DFT results

Q: What does r2SCAN give for an O vacancy with 2 F added, near the interface between amorphous SiO<sub>2</sub> and the amorphous InGaZnO<sub>4</sub> beneath it (model 2) (z = 2.3 Å into amorphous InGaZnO<sub>4</sub>, with z = 0 at interface 1) (remark: one site in one model; the defect moves or rebonds away from this site; an unsure charge correction; a lower structure may be missing; not checked against measurements)?
A: The dissociation energy into 2 separate interstitial F atoms 7.0 Å into amorphous InGaZnO<sub>4</sub> (positive if bound), Fermi level at the valence band maximum of amorphous InGaZnO<sub>4</sub> is 0.70 eV, the binding energy of 2 F atoms relative to separate interstitials 7.0 Å into amorphous InGaZnO<sub>4</sub> (positive if bound), Fermi level in the middle of the amorphous InGaZnO<sub>4</sub> band gap is 1.79 eV and the F binding energy, positive when bound, referenced to 2 separate F_i 7.0 Å into a-InGaZnO<sub>4</sub>, E<sub>F</sub> at the CBM of a-InGaZnO<sub>4</sub> is 1.79 eV.